First-principles data

## calcium, slab model of the (0001) surface, about 13 Å thick, with La for the outermost Ca
DFT-HSE06 results
D(E) averaged from about 0.2 eV below to about 0.2 eV above EF: 1.749 states/eV per atom

## CoPdSi [P4/nmm]
DFT-PBEsol results
D(E) averaged from about 0.2 eV below to about 0.2 eV above EF: 0.744 states/eV per atom
G_Hill: 73.22 GPa
VRH Young's modulus: 197.1 GPa
elastic constant C11: 270.5 GPa
elastic constant C12: 169.8 GPa
elastic constant C13: 179.2 GPa

## Hf5Te4 [I4/m], (101) surface, 10.5 Å film
DFT-PBEsol results
D(E) averaged from about 0.2 eV below to about 0.2 eV above EF: 0.696 states/eV per atom

## Ni₆Zn₂Ge, slab model of the (101̄0) surface, about 12 Å thick (on the ordered crystal's own axes), with Au for the outermost Ni
AM05 results
D(E) averaged from about 0.2 eV below to about 0.2 eV above EF: 0.684 states/eV per atom

## Pt₂Pd₄In [C2/m], (110) slab, 10.7 Å film
WC results
D(E) averaged from about 0.2 eV below to about 0.2 eV above EF: 1.217 states/eV per atom

## Pd₂In₃ [P4/mbm], (100) slab, 3.6 Å film
DFT-HSE06 results
remark: doubtful
D(E) averaged from about 0.2 eV below to about 0.2 eV above EF: 0.464 states/eV per atom

## Pt₄B [R3̄m], (0001) slab, 21.0 Å film
DFT-r2SCAN results
D(E) averaged from about 0.2 eV below to about 0.2 eV above EF: 0.660 states/eV per atom

## USbSe [P4/nmm]
DFT (LDA) results
D(E) averaged from about 0.2 eV below to about 0.2 eV above EF: 2.241 states/eV per atom
electron spin polarization in an energy window around EF: 86.98 %
largest local spin magnetic moment μ_spin: 2.181 Bohr magnetons
experiment: ordered moment = 1.5 μB (ZrSiS type, for U)